Computed values

Formula; Method; Remark; Thermochemical threshold energy at 0 K [eV]
the gas-phase dissociative ionization e⁻ + GeHMeCl2 → GeHCl2 + CH3⁺ + 2 e⁻; PBE0-D3(BJ)//ωB97X-D3(BJ); not checked against measurements; 13.27